formula, theory, closest O(ads)–Rh(surf) contact [Å], closest C(ads)–Rh(surf) contact [Å], oxygen–carbon bond length in the adsorbate [Å], length of the longest C-C bond within the adsorbed species [Å]
cyclic C(CO)CHCHCHCH adsorbed on the Rh(211) surface, rev-vdW-DF2, 2.11, 2.04, 1.28, 1.48